Simulation summary

Within DFT (r2SCAN), trigonal Tl2Ga4O9 (No. 158) is found to have a rigidity modulus of 75 GPa and a Young's modulus of 197 GPa. Within r2SCAN+rVV10, trigonal PbMn2O6 (No. 162) is found to have a site magnetic moment (max.) of 2.40 μB, a volume magnetization μ_0M of 0.00 T and an energetic preference for ferromagnetism over the lowest-lying alternative ordering of -14 meV per magnetic atom. Within hybrid DFT (HSE06), monoclinic Ce2ZrO6 (No. 15) is found to have a theoretical E_gap of 3.63 eV. Within r2SCAN+U, orthorhombic calcium manganese oxide is found to have a rigidity modulus of 114 GPa and a Young's modulus of 287 GPa. Within DFT (r2SCAN), the (100) surface of AcS (Fm-3m) is found to have a WF of 1.74 eV. monoclinic ordered Hf0.5Zr2.5N2 (No. 12) was studied in DFT (r2SCAN), where its net magnetic moment μ equals 0.00 μB per atom. The (100) surface of NaSn2I5 (Cmcm) was studied in DFT (r2SCAN), where its surface formation energy equals 0.09 J/m2. tetragonal ordered LiMg0.3Zn0.7N (No. 115) was studied in DFT (r2SCAN), where its formation energy equals -0.51 eV per atom. trigonal Pb2TeO6 (No. 149) was studied in DFT (r2SCAN), where its K_0 equals 93 GPa. The (10-13) facet of hexagonal Nb14CrB30 (No. 191) was studied in DFT (r2SCAN), where its surface formation energy equals 2.25 J/m2. Within DFT (r2SCAN), monoclinic Mg2Nb3N5 (No. 12) is found to have a calculated density of 6.39 g/cm3, a ΔE vs. competing phases of 95 meV atom⁻¹, a cohesive energy of 5.92 eV per atom and a N(E_F) of 0.22 per eV per atom. Within r2SCAN+rVV10, Tl(IO3)(SeO4) (P-1) is found to have a K_0 of 30 GPa. Within DFT (PBEsol), orthorhombic ScNi4Si (No. 65) is found to have a formation energy of -0.63 eV per atom. The (211) facet of cubic NdCu3Ni4O12 (No. 204) was studied in DFT (r2SCAN), where its surface formation energy equals 1.58 J/m2. Within DFT (r2SCAN), Cs2Nb5O8 (P4/mmm) is found to have a calculated density of 6.13 g/cm3, a ΔE vs. competing phases of 105 meV atom⁻¹, a cohesive energy of 6.06 eV per atom and a N(E_F) of 0.21 per eV per atom. The (100) facet of orthorhombic LiCaN (No. 62) was studied in DFT (r2SCAN), where its surface formation energy equals 0.91 J/m2. The (201) facet of monoclinic Cu11Au7Si2 (No. 12) was studied in DFT (r2SCAN), where its surface formation energy equals 1.32 J/m2. Within DFT (r2SCAN), cubic Co3IrSi8 (No. 221) is found to have a rigidity modulus of 63 GPa and a Young's modulus of 170 GPa. Within r2SCAN+rVV10, the (110) facet of cubic francium astatide (FrAt) (No. 221) is found to have a semilocal electron affinity χ = E_vac − E_C of 1.97 eV and a VBM depth below vacuum (semi-local functional) of 5.19 eV. Within DFT (r2SCAN), the (11-20) facet of hexagonal Zr3Ta2Si3C (No. 193) is found to have a WF of 4.41 eV. Within r2SCAN+rVV10, AlSbO4 (Pna21) is found to have a theoretical E_gap of 2.86 eV. Within DFT (r2SCAN), hexagonal Hf5Sn3 (No. 193) is found to have a formation energy of -0.43 eV per atom. orthorhombic Cd2ZnSe3 (No. 36) was studied in the study of doping limits (r2SCAN, against HSE06's band edges), where its E_C − E_F at the n-type doping limit equals -0.71 eV and its p-type pinning energy relative to the VBM equals -0.34 eV. Within DFT (r2SCAN), Ga2C4H12Te2IBr (P1) is found to have a formation energy of -0.32 eV per atom.